With r2SCAN+D3(BJ), we obtain for PdAu2In [I-4m2, tetragonal] a volume of 17.2 Å³/atom.
Calculations on a (1 1 0)-oriented surface of TaWGe2Si2 [P4/mmm, tetragonal] (9.3 Å thick film) with DFT (r2SCAN) yield a surface energy of 2.06 J/m2.
With DFT (LDA), we obtain for Mg substituting for Ti (11-fold site) in Ti2Sn [P63/mmc] (1 in 24) (remark: doubtful: it includes the strain energy of another functional's geometry) a substitution energy of 1.12 eV.
With mBJ, we obtain for NaLiZnTe2 [P3m1, trigonal] a hole mass (harmonic mean over directions) of 0.629 m_e.